Computed values

* MgHfB$_4$ [P6/mmm, #191]: r2SCAN energy width of the hyperbolic regime 0.00 eV, chroma √(a*² + b*²) 3, CIELAB L* 66, CIE a* 3, b* 0.00, minimum plasma frequency over polarization directions 4.59 eV
* stannous oxalate [C2/c, #15]: r2SCAN+rVV10 static ε$_r$ 9.7
* L12 ScAl3 [Pm-3m]: r2SCAN atomic volume 17.1 Å³/atom
* KLi$_3$TiSe$_4$ [R3m, #160]: HSE06 calculated band gap E$_g$ 3.30 eV